crystal  symmetry  case  method  remark  result
ordered Al1.5Ga0.5S3  No. 8  -  r2SCAN+D3(BJ)  doubtful: it includes the strain energy of another functional's geometry  E_form -1.17 eV/atom
Nb2W6Mo3  C2/m  (110) surface, 13.2 Å film  HSE06  -  E_vac − EF 4.38 eV
Zn3Sn2SiO9  C2  -  r2SCAN  -  mean atomic volume 15.4 A^3/atom
half-Heusler HfRhAs  -  neutral Hf-site vacancy, 24-atom cell  r2SCAN  -  average outward displacement of the defect's nearest neighbors -0.032 Å; largest displacement magnitude among host-lattice atoms 0.032 Å